First-principles data

Compound & Method & Remark & Result \\
\hline
vanadium atom replacing one tungsten atom in a freestanding 2H-phase WSe$_2$ monolayer biaxially stretched by 4% & HSE06 hybrid DFT & a hybrid suits the metal reservoir poorly; a lower bound, as the guest's own compounds aren't counted; not checked against measurements & formation energy when neutral (W-rich, with V from bcc V) -0.45 eV; formation energy when neutral (Se-rich, with V from bcc V) -2.26 eV \\
aluminum atom replacing sulfur in a free-standing 2H-WS$_2$ monolayer & rev-vdW-DF2 & not checked against measurements & formation energy when neutral (from fcc Al and α-S) 4.08 eV \\
SH on Te's site in free-standing monolayer 2H-MoTe2 & HSE06 hybrid DFT & a lower bound, as the guest's own compounds aren't counted; not checked against measurements & formation energy when neutral (Mo-rich, with S from α-S and H from H2 gas) -0.62 eV; formation energy when neutral (Te-rich, with S from α-S and H from H2 gas) -0.12 eV \\
an adatom of Au on free-standing monolayer 2H-MoS2 & rev-vdW-DF2 & not checked against measurements & formation energy when neutral (from fcc Au) 2.46 eV \\